ωB97X-D3(BJ) predicts that the product complex of the gas-phase ligand exchange Rh(acac)(cod) + Zn(C2H5)2 → Rh(C2H5)(cod) + Zn(C2H5)(acac) (singlet; acac: acetylacetonate, cod: 1,5-cyclooctadiene) has a Mayer bond order for the additional inter-reactant Rh-H bond of 0.12 and a Hirshfeld charge of the first reactant fragment of -0.11 e.